Computed values

Calculations on Ba2HfTiO6 (Fm-3m, no. 225) with SevenNet-l3i5 (machine-learned potential) yield a longitudinal speed of sound in a polycrystal of 6.352 km/s, a transverse speed of sound in a polycrystal of 3.662 km/s and an elastic Debye temperature of 502.8 K.